Computed values

With r2SCAN+rVV10, we obtain for the reaction C2H5* + H* → C2H6(g) (recombinative desorption) at an adatom and the nearest rest atom (N-C2H5 and In-H) on otherwise H-capped (2×2) InN(0001) bearing adatoms of nitrogen (1.30 nm² slab cell) a Bader charge on the reacting In atom in the transition state of 1.43 e, a Bader charge on the reacting N atom in the transition state of -1.25 e, a Bader charge on the reacting H atom in the transition state of -0.32 e and a Bader charge on the reacting C atom in the transition state of 0.04 e.
Calculations on the reaction Ga(CH3)3(g) → Ga(CH3)2* + CH3* (dissociative adsorption; Ga(CH3)2 goes to the P atom and CH3 to the In atom) at two top atoms that face each other across a trough (bare In and bare P) on pristine (110) facet of InP (periodic cell with a 1.47 nm² cross section) with r2SCAN+rVV10 (remark: charges from the smooth valence density) yield a net Bader charge of the reacting In at the TS of 0.97 e, a net Bader charge of the reacting P at the TS of -0.94 e, a net Bader charge of the reacting Ga at the TS of 1.20 e and a net Bader charge of the reacting C at the TS of -0.50 e.